DFT results

- 3C-SiC (space group F-43m), Cl on C's site, 3C polytype, charge +2, spin 1/2, about Td symmetry, nucleus: C with 4 Si at 1.82 to 1.92 Å, 1.82 Å from the atom with the most spin, mean of 12 alike: DD-PBE0 on HSE06 geometries (remark: the cell is far too small for this state) isotropic ¹³C hyperfine coupling a 3.65 MHz, axial ¹³C hyperfine coupling b (A∥ = a + 2b) -0.23 MHz, net spin on the atom (in its Voronoi cell) 0.003 electrons